| compound | space group | case | method | remark | result |
|---|---|---|---|---|---|
| Y$_2$O$_2$Se (yttrium oxyselenide) | #139 | - | GGA-PBEsol | - | volume 17 Å³/atom |
| SrMgPd$_2$Ga intermetallic | #119 | neutral interstitial Sr, 25-atom supercell, referenced to the pure elements | HSE | doubtful: it includes the strain energy of another functional's geometry | formation energy 2.8 eV |
| Mg2Cd2ZnS5 | Cm | Ag substituting for Zn, 1 in 5 | GGA-PBEsol | - | substitution energy 2.4 eV |
| LaIrAl$_2$ intermetallic | #160 | - | MACE-MPA-0 (machine-learned potential) | without LO-TO splitting | highest zone-center phonon 352 cm-1 |
| VNi3 | Pmmn | - | GGA-PBEsol | - | density of states within about 0.2 eV of the Fermi level 0.833 states/eV per atom; shear modulus (Hill average) 96.12 GPa; Young's modulus (Hill average) 254.7 GPa; Poisson's ratio (Hill average) 0.325; longitudinal speed of sound in a polycrystal 6.507 km/s; transverse speed of sound in a polycrystal 3.314 km/s |
| Pd$_5$Au$_2$Zn$_2$ intermetallic | #12 | - | PET-OMAD-S (machine-learned potential) | - | volume 15 Å³/atom |
| lutetium platinum silicide LuPt$_2$Si$_2$ | #129 | Hf-for-Lu substitution, 1-in-8 replacement | GGA-PBEsol | - | substitution energy 1.1 eV |
| Y$_3$Au$_2$Zn intermetallic | - | (110)-oriented slab, with a thickness of about 13 Å | GGA-PBEsol | - | density of states within about 0.2 eV of the Fermi level 0.794 states/eV per atom |
| V$_2$PdAu$_5$ intermetallic | #139 | - | r²SCAN | - | density 14.83 g/cm³; mean distance to the nearest neighbour 2.843 Å; lattice constant a 5.854 Å; lattice constant c 7.795 Å; mean distance from Pd to its 12 nearest neighbours 2.871 Å; mean distance from Au to its 12 nearest neighbours 2.871 Å |
| NbNiSi2 | P4/nmm | (100) surface, 8.9 Å film | WC | - | work function 4.6 eV |
| PtNi$_2$Ga intermetallic | #119 | - | r²SCAN | - | formation energy -0.4 eV/atom |
| CaY$_2$Ag$_6$ intermetallic | #191 | neutral antisite Y on the Ag sublattice, supercell of 27 atoms | HSE | - | density of states within about 0.4 eV of the Fermi level 0.525 states/eV per atom |
| BaCaZn intermetallic | #129 | (110) surface, 10.9 Å thick film | HSEsol | - | computed band gap 0.0 eV |
| HfTiO$_4$ (hafnium titanate) | #109 | - | TM | - | volume 12 Å³/atom |
| 1T-platinum(IV) selenide | - | Y-for-Pt substitution, 1-in-9 replacement | OFR2 | doubtful: it includes the strain energy of another functional's geometry | substitution energy -2.4 eV |
| Fe5Pt4Ni | Pmmm | - | GAM | - | density of states within about 0.4 eV of the Fermi level 0.708 states/eV per atom; spin polarisation near the Fermi level -57.44 %; largest spin moment on one atom 3.091 μB |
| TiNb$_2$Mo$_3$ intermetallic | #38 | (010) surface, 4.6 Å thick film | AM05 | - | density of states within about 0.2 eV of the Fermi level 1.333 states/eV per atom |
| cesium ytterbium iodide CsYbI$_3$ | #62 | (100) surface, 8.6 Å thick film | HSE | 4f levels left out | computed smallest direct gap 4.613 eV |
| Zn$_3$Si$_3$WO$_{12}$ | #146 | Li-for-Zn substitution, 1-in-6 replacement | HSE | - | lattice constant a 10.99 Å; lattice constant c 7.411 Å; mean distance from the doped site to its 4 nearest neighbours 2.047 Å; change in volume per atom 0.908 % |
| yttrium platinum antimonide Y$_2$Pt$_9$Sb | #123 | - | AM05 | - | density of states within about 0.4 eV of the Fermi level 0.513 states/eV per atom |
| Cr3Si-type V$_3$Ni | - | Sb-for-Ni substitution, 1-in-8 replacement | GGA-PBEsol | - | density of states within about 0.4 eV of the Fermi level 1.282 states/eV per atom |
| Co2PdSe4 | C2/m | - | PET-OMat-S (machine-learned potential) | - | formation energy -0.3 eV/atom |
| CaNi4Sn2 | I4/mcm | Bi substituting for Sn, 1 in 8 | r²SCAN | - | density of states within about 0.4 eV of the Fermi level 0.633 states/eV per atom |
| scandium hafnium nitride ScHf$_5$N$_6$ | #12 | neutral antisite Sc on the Hf sublattice (site 1 of 3), 36-atom supercell, referenced to the pure elements | r2SCAN+rVV10 | - | formation energy -1.0 eV |